Calculated properties

Crystal, Symmetry, Case, Theory, Remark, Result
monoclinic HfO2, P21/c, "S on O's site next to Ta on Hf's site, in its lowest form at each charge", hybrid DFT (HSE06), the supercell may bias an open shell's anisotropy; not checked against measurements, lowest eigenvalue of the elastic dipole tensor in charge state 0 (positive for lattice expansion) -3.8 eV; intermediate eigenvalue of the elastic dipole tensor in charge state 0 (positive for lattice expansion) 4.7 eV; maximum eigenvalue of the elastic dipole tensor Pij for q = 0 (positive = expansive) 19.3 eV
low quartz (SiO2), -, "complex of a Ge atom occupying a Si lattice site and a N atom occupying an O lattice site (Ge_Si–N_O), most favourable atomic arrangement for each defect charge", hybrid DFT (HSE06), the supercell may bias an open shell's anisotropy; not checked against measurements, lowest eigenvalue of the elastic dipole tensor in charge state 0 (positive for lattice expansion) -0.3 eV; intermediate eigenvalue of the elastic dipole tensor in charge state 0 (positive for lattice expansion) 0.4 eV; maximum eigenvalue of the elastic dipole tensor Pij for q = 0 (positive = expansive) 2.4 eV
zinc-blende SiC, -, "complex of C on the Si site and a N atom occupying a C lattice site (C_Si–N_C), most favourable atomic arrangement for each defect charge", DFT (r2SCAN), not checked against measurements, lowest eigenvalue of the elastic dipole tensor in charge state 0 (positive for lattice expansion) -20.2 eV; intermediate eigenvalue of the elastic dipole tensor in charge state 0 (positive for lattice expansion) -20.2 eV; maximum eigenvalue of the elastic dipole tensor Pij for q = 0 (positive = expansive) 7.7 eV
alpha-Al2O3, R-3c, "Cl on O's site next to a vacancy of Al, in its lowest form at each charge", DFT (r2SCAN), not checked against measurements, "lowest principal elastic dipole moment at charge -2 and EF = Ev (positive sign: defect expands the lattice) 8.2 eV; intermediate principal double-force moment of the defect (elastic dipole, positive = expansive), charge -2, Fermi level at the top of the valence band 17.3 eV; maximum principal elastic dipole, charge -2, EF − E_VBM = 0 (positive for expansion) 28.5 eV"
diamond cubic Si, -, "complex of S on a lattice site and O at an interstitial site (S_Si–O_i), most favourable atomic arrangement for each defect charge", DD-r²SCAN, -, "lowest principal elastic dipole moment at charge +2 and EF = Ev (positive sign: defect expands the lattice) 1.6 eV; intermediate principal double-force moment of the defect (elastic dipole, positive = expansive), charge +2, Fermi level at the top of the valence band 2.6 eV; maximum principal elastic dipole, charge +2, EF − E_VBM = 0 (positive for expansion) 15.9 eV"